First-principles data

Calculations on a (110) film of NiFe (about 9 Å thick ({100} on the underlying cubic axes), with Mn for the outermost Fe) with GGA-PBEsol yield a work function of 4.5 eV. With LDA, we obtain for the (010) surface plane of FeB-type titanium monosilicide (film thickness 3.6 Å) a work function of 4.5 eV.